First-principles data

Calculations on Nb2Ta2CN3 (space group P3m1) (on the lattice of Nb2Mo2CN3) with GGA-PBEsol yield a resistivity at 300 K of 47.7 μΩ cm.
Calculations on Zr4C3N (space group #221) (same cell size and shape as Ti4C3N) with r²SCAN yield a resistivity at 300 K of 8.4 μΩ cm.